Task: estimate the the RPA on the rivals' mixture (on r²SCAN's orbitals) result for Rb3Sc3Po2Se4 in C2/m.
Answer: RPA energy relative to competing phases 32 meV/atom

Q: What does the RPA on the rivals' mixture (on r²SCAN's orbitals) give for AlZr6N8 in Fm-3m?
A: The RPA energy relative to competing phases is 61 meV/atom.

Q: What does the RPA on the rivals' mixture (on r²SCAN's orbitals) give for Hf3ReSi3 in Cmcm?
A: The RPA energy relative to competing phases is 74 meV/atom.

Q: What does the RPA on the rivals' mixture (on r²SCAN's orbitals) give for Re3CO in P-3m1?
A: The RPA energy relative to competing phases is 28 meV/atom.

Q: What does the RPA on the rivals' mixture (on r²SCAN's orbitals) give for Er5Rh2B8 in P-3m1?
A: The RPA energy relative to competing phases is 189 meV/atom.

Q: What does the RPA on the rivals' mixture (on r²SCAN's orbitals) give for ZrTiC2 in R-3m?
A: The RPA energy relative to competing phases is 40 meV/atom.

Task: estimate the the RPA on the rivals' mixture (on r²SCAN's orbitals) result for SrCa3Se2S2 in I4/mmm.
Answer: RPA energy relative to competing phases 39 meV/atom

Q: What does the RPA on the rivals' mixture (on r²SCAN's orbitals) give for Be2Al3As3Te2 in Imm2?
A: The RPA energy relative to competing phases is 42 meV/atom.

Task: estimate the the RPA on the rivals' mixture (on r²SCAN's orbitals) result for NiPtAl2 in Fm-3m.
Answer: RPA energy relative to competing phases 31 meV/atom

Q: What does the RPA on the rivals' mixture (on r²SCAN's orbitals) give for InHf3S6 in P-31m?
A: The RPA energy relative to competing phases is 50 meV/atom.

Q: What does the RPA on the rivals' mixture (on r²SCAN's orbitals) give for TaNi4Pb in P4/nmm?
A: The RPA energy relative to competing phases is 52 meV/atom.

Q: What does the RPA on the rivals' mixture (on r²SCAN's orbitals) give for Ce2BiO6 in I4/mmm?
A: The RPA energy relative to competing phases is 97 meV/atom.